First-principles data

Q: What does r²SCAN give for Ni diffusion along the Σ5 (001) twist grain boundary in fcc Cu (remark: this method missed its lab check)?
A: The energy difference between substitutional Ni and the most stable state of Ni there is 0.00 eV and the relative energy of the substitutional Ni–vacancy pair on Cu sites, referenced to the most stable Ni state there is 0.62 eV.

Task: estimate the r²SCAN result for grain boundary diffusion of Ni along the Σ5 (310)[001] symmetric tilt grain boundary in fcc Al (remark: this method missed its lab check).
Answer: energy difference between substitutional Ni and the most stable state of Ni there 0.40 eV, relative energy of the substitutional Ni–vacancy pair on Al sites, referenced to the most stable Ni state there 0.72 eV and excess energy of interstitial or interstitialcy Ni over the most favorable Ni state there 0.00 eV

Q: What does PBEsol give for Ni diffusion along the Σ9 (114)[1-10] symmetric tilt grain boundary in bcc W (remark: the same calculation in r2SCAN missed its lab check)?
A: The energy difference between substitutional Ni and the most stable state of Ni there is 0.00 eV, the relative energy of the substitutional Ni–vacancy pair on W sites, referenced to the most stable Ni state there is 1.75 eV and the excess energy of interstitial or interstitialcy Ni over the most favorable Ni state there is 0.07 eV.